Simulation summary

PBEsol run on Co₂AlGe₂, film with its surfaces parallel to the (0001) planes, about 9 Å thick, orientation given in the ordered crystal's axes, with silicon in place of the outermost germanium finished: calculated bandgap energy = 0.00 eV